Simulation summary

hcp iridium (P63/mmc, no. 194), neutral Ir vacancy, relative to the pure elements, supercell of 36 atoms by SevenNet-l3i5 (machine-learned potential) => E_form 1.07 eV; vs observed: Ir (Fm-3m): vacancy formation energy = 1.97 eV
InGa2Al3N6 (P3m1, no. 156), neutral missing Al atom (site 3 of 3), relative to the pure elements, supercell of 36 atoms by PET-OMat-S (machine-learned potential) => E_form 8.67 eV
ZrNi2 (Fd-3m), neutral Ni vacancy, 24-atom cell, Ni-rich by GGA-PBEsol => E_form 2.57 eV
CdZn2Se3 (P63mc, no. 186), neutral missing Zn atom (site 1 of 2), relative to the pure elements, supercell of 48 atoms by GGA-PBEsol (remark: doubtful) => E_form 2.99 eV
Zn4SeS3 (P-43m, no. 215), neutral missing Se atom, relative to the pure elements, supercell of 32 atoms by MACE-MPA-0 (machine-learned potential) => E_form 3.81 eV
In3Al3AsSb5 (Pm, no. 6), neutral missing Al atom (next to 4 Sb), relative to the pure elements, supercell of 24 atoms by WC (remark: doubtful: it includes the strain energy of another functional's geometry) => E_form 2.02 eV
zirconium silicon telluride (P4/nmm, no. 129), neutral Te interstitial, relative to the pure elements, supercell of 24 atoms by r²SCAN (remark: doubtful: it includes the strain energy of another functional's geometry) => E_form 5.17 eV
Ga5N2As3 (Cm, no. 8), neutral missing As atom (site 1 of 2), relative to the pure elements, supercell of 30 atoms by WC (remark: doubtful: it includes the strain energy of another functional's geometry) => E_form 1.61 eV